compound  space group  case  method  remark  result
the gas-phase reaction Co(hfac)2 → Co(hfac) + hfac  -  hfac: hexafluoroacetylacetonato  PBE0-D3(BJ)  -  Co-O distance to the leaving ligand in the reactant 1.933 Å; total Wiberg-Mayer bond order to the leaving ligand 0.60; Bader charge on the leaving ligand in the reactant -0.72 e; electronic dissociation energy to unrelaxed fragments 508 kJ/mol
5-layer stack of MoS2 in AbA BaB CbC BaB AbA stacking  -  sites lettered from the bottom, anions in capitals  rev-vdW-DF2 with spin-orbit coupling  not checked against measurements  conduction band minimum relative to the vacuum above (at 0.53 of the way from Γ to K) -4.628 eV; share of the conduction band minimum on layer 1 from the bottom 7 %; share of the conduction band minimum on layer 2 from the bottom 23 %; share of the conduction band minimum on layer 3 from the bottom 40 %; share of the conduction band minimum on layer 4 from the bottom 23 %; share of the conduction band minimum on layer 5 from the bottom 7 %
Ca-doped wurtzite Al0.75Sc0.25N with 18.8% cation substitution and compensating N vacancies on 6.25% of N sites  -  stress-free, one quasi-random Al27Sc12Ca9N45 cell  r2SCAN+rVV10  the same calculation in HSE06 missed its lab check  calculated band gap (counting any defect levels) 1.54 eV
amorphous Al2O3 with 7.2 OH/nm²  -  reaction O-H* + Ru(EtCp)2 → O-Ru(EtCp)* + EtCpH (Ru(EtCp)2 = bis(ethylcyclopentadienyl)ruthenium) at a full inhibitor layer of acetic acid (bound by AcOH + OH* → C2H3O2* + H2O; 5.4 per nm²), less one molecule per cell,, 1.11 nm² cell, gas at 10 Pa  transition-state theory on r2SCAN+rVV10  not checked against measurements; from a constrained structure, not a true saddle; one patch of a glass that a learned potential made; the reference layer relaxed to a lower form; the slab has a lower form; with estimated vibrations  Arrhenius activation energy of the reaction from the adsorbed state (250 °C) 2.53 eV; log10 of the prefactor of the reaction from the adsorbed state in s⁻¹ (250 °C) 11.9; log10 of the rate constant of the reaction from the adsorbed state in s⁻¹ (250 °C) -12.5; log10 of the reverse rate constant in s⁻¹ (250 °C) 7.9; log10 of the reaction probability per collision (250 °C) -23.6
underdense amorphous InGaZnO4 of density 5.53 g/cm³  -  O atom (bonded to 1 In and 2 Ga; 3.42 Å from the defect) at an O vacancy holding one H (charge -1; as H on metal; the missing O was bonded to 1 Ga and 2 Zn; nearest metals Ga at 1.8 Å, Zn at 2.1 Å, Zn at 2.6 Å, In at 2.9 Å and Ga at 3.1 Å)  LAK on r2SCAN geometries  such values missed their lab check; a learned potential made the glass; the structure isn't a minimum in HSE06; it may ionize in a larger cell; metals trap two of the electrons, and in HSE06 such forms are almost never as stable as charge +1; includes a lasting rearrangement of the glass  quadrupole coupling C_Q of ¹⁷O 3.94 MHz
SiO2 (amorphous)  -  reaction Si-O + H2O → Si-OH + H-O of one molecule with one Si-O bond, at one 1.63 Å bond picked as typical, with the attacked Si bonded to 4 O, and the leaving O to 2 Si at an angle of 142° to the bond  r2SCAN+rVV10  this method missed its lab check on reaction energies; a learned potential made the glass  reaction energy (from the free gas and the empty glass, negative if favourable) 0.29 eV
gas-phase reaction AsH2(NiPr2) → AsH + HNiPr2  -  -  PBE0-D3(BJ)  not checked against measurements; the products need a change of spin  activation enthalpy at 298 K (one step) 163.3 kJ/mol; activation entropy at 298 K and 1 bar (one step) -2 J/(mol K)
the aqueous cleavage of the Si-O bond of Si(CH=CH2)(OH)2-OSiH3 (a cluster model of a low-k film or a silane's monolayer) by water  -  3 further explicit waters, in pure water, associative path  PBE0-D3(BJ)/SMD//B3LYP-D4  this method missed its lab check  Gibbs energy of the reactant complex relative to the separated reactants (25 °C) 7.0 kJ/mol; Gibbs energy of the intermediate relative to the separated reactants (adduct, 25 °C) 93.9 kJ/mol; Gibbs energy of the product complex relative to the separated reactants (25 °C) 20.0 kJ/mol
bare (010) surface of NiSi (space group Pnma, b < a and b < c)  -  surface Si atom (bonded to H, 4 Ni and Si; 0.1 Å above the adsorbate-free surface's top heavy atom) beside reacted GeH4 (split into GeH3 (on Ni and Si) and H (on Si)), coverage 0.89 per nm²  RPBE ΔSCF on r2SCAN+rVV10 geometries  its lab check passed, but had no case like this; the thin slab distorts; the surface is metastable, as it has a lower form; other products may be lower  core-level Si 2p3/2 binding energy (from the Fermi level, calibrated to one measured line) 99.27 eV; core-level Si 2p3/2 binding-energy shift (relative to the substrate's own line) -0.41 eV
CHNC on Ru(0001)  -  -  rev-vdW-DF2  this method missed its lab check  formation energy (against CH4(g), NH3(g) and H2(g)) 3.01 eV
Si2CN4  Aea2  interstitial H  HSE06  -  distance from the H atom to its nearest neighbour, N (charge +1) 1.03 Å; distance from the H atom to its nearest neighbour, C (charge -1) 1.11 Å
amorphous In-Ga oxide (In:Ga = 3:1)  -  O atom (bonded to 4 In; 3.21 Å from the defect) at interstitial H (charge -1; as a hydroxyl; nearest metals In at 2.5 Å, In at 2.5 Å, In at 2.8 Å, In at 3.0 Å and In at 3.1 Å)  HSE06 on r2SCAN geometries  such values missed their lab check; a learned potential made the glass; it may ionize in a larger cell; metals trap two of the electrons, and in HSE06 such forms are almost never as stable as charge +1; includes a lasting rearrangement of the glass  quadrupole coupling C_Q of ¹⁷O 2.36 MHz
NbC (niobium carbide)  Fm-3m, cubic  Mo_Nb center  optB86b-vdW on r2SCAN geometries  not checked against measurements  solution energy (against bulk Mo and bulk Nb) 1.48 eV
monoclinic ZrO2  P21/c  Li on Zr's site, net spin 1 μB at charge -2 and 0 μB at charge -3  r2SCAN  one charge is never the lowest (negative U); such energies were too low in their lab check  vertical emission energy if radiative (electron capture at charge -2) 2.29 eV
Cu substituting for Al at the metastable form of the coincidence interface of Al-terminated θ-CuAl2(001) with Ta-terminated WC-type TaN(0001)  -  one antisite atom per 1.08 nm², matched at 3:15 surface cells, rotated by 15°, TaN strained by 0.1% and -3.7%  RPBE  the same calculation in r2SCAN missed its lab check; an idealized interface, with no sites tried inside the TaN; the clean interface may be only metastable; the conductor would break within itself first; the fracture surfaces are metastable  Rice-Wang change in the work of separation per antisite atom (negative if embrittling) (antisite atom on the TaN fracture surface) -0.99 eV
bare W(110)  -  reaction Si2Cl6 → Si(SiCl3)Cl2* + Cl* at a full inhibitor layer of butanethiol (bound by BuSH → C4H9* + S* + ½ H2; 2.7 per nm²), less one molecule per cell,, 1.48 nm² cell, gas at 10 Pa  transition-state theory on optB88-vdW//r2SCAN+rVV10  not checked against measurements; the product can fall back, so it assumes a further step that takes 1 s; with estimated vibrations  log10 of the net rate per site in s⁻¹, ignoring competing reactions (250 °C) 4.1; log10 of the net rate per site in s⁻¹, ignoring competing reactions (400 °C) 2.3; log10 of the net rate per site in s⁻¹, ignoring competing reactions (550 °C) -0.7
the gas-phase reaction BHCl2 → BHCl + Cl  -  -  a collision-limit estimate on ωB97M(2)//PBE0-D3(BJ)  not checked against measurements  log10 of an upper bound on the high-pressure rate constant in s⁻¹ (200 °C) -39.4; log10 of an upper bound on the high-pressure rate constant in s⁻¹ (300 °C) -29.5; log10 of an upper bound on the high-pressure rate constant in s⁻¹ (400 °C) -22.6
perovskite SrTiO3 with 1 Zr for Ti in 4 formula units  -  (111) film at -2% biaxial strain, space group P1, pseudocubic axes a ≤ b ≤ c  r2SCAN+rVV10  not checked against measurements; for one orientation of the dopants; the cell is polar, so this may be a frozen ferroelectric's response; omits the quantum motion that keeps real SrTiO3 non-polar; includes local shifts around the defects  ionic polarization from formal charges 7.5 μC/cm²
amorphous In-Ga-Zn-O (In:Ga:Zn = 1:3:6)  -  Zn atom (bonded to 3 O and 1 H; to 4 O without the defect; 2.15 Å from the defect) at an O vacancy holding two H (charge +2; as one H on metal and a hydroxyl; the missing O was bonded to 1 In, 1 Ga and 2 Zn; nearest metals Ga at 1.9 Å, Zn at 2.0 Å, Zn at 2.2 Å, In at 3.1 Å and Ga at 3.5 Å)  HSE06 on r2SCAN geometries  such values missed their lab check; a learned potential made the glass  quadrupole coupling C_Q of ⁶⁷Zn 45.6 MHz
the gas-phase dissociation CH2FCH2F⁺ → CH2FCH2 + F⁺  -  parent molecule: 1,2-difluoroethane  ωB97M-V//ωB97X-D3(BJ)  not checked against measurements  dissociation energy at 0 K 10.97 eV
gaseous SiH3N(C(CH3)(NCH3))(CH3)  -  10 Pa in 100 Pa of N2  unimolecular rate theory on CCSD(T)//PBE0-D3(BJ)  the same calculation in ωB97M-V missed its lab check on main-group rates; faster routes may be missing  log10 of an upper bound on the total one-step unimolecular decomposition rate in s⁻¹ (100 °C) -19.8; log10 of an upper bound on the total one-step unimolecular decomposition rate in s⁻¹ (200 °C) -11.8; log10 of an upper bound on the total one-step unimolecular decomposition rate in s⁻¹ (300 °C) -6.5; log10 of an upper bound on the total one-step unimolecular decomposition rate in s⁻¹ (400 °C) -2.8; temperature at which an upper bound on the total one-step unimolecular decomposition rate reaches 0.01 s⁻¹ 430 °C
In-Ga-O in the amorphous phase (In:Ga at. ratio 1:1)  -  Ga atom (bonded to 5 O; 3.75 Å from the defect) at an O vacancy holding one H (charge +1; as H on metal; the missing O was bonded to 2 In and 2 Ga; nearest metals In at 2.2 Å, Ga at 2.4 Å, Ga at 2.4 Å, In at 2.8 Å and Ga at 3.4 Å)  HSE06 on r2SCAN geometries  such values missed their lab check; a learned potential made the glass  quadrupole coupling C_Q of ⁷¹Ga 13.3 MHz
the reaction SiCl3F* → SiCl3* + F* on Si-terminated Mo3Si(110)  -  -  optB88-vdW//rev-vdW-DF2  not checked against measurements  reaction energy (each species adsorbed separately) -0.83 eV
C  Fd-3m, cubic  nearest-neighbor As_C–V_C pair, charge +1, spin 1, about D3d symmetry  HSE06  -  net spin on all the As atoms -0.03 electrons; net spin on all the C atoms 2.03 electrons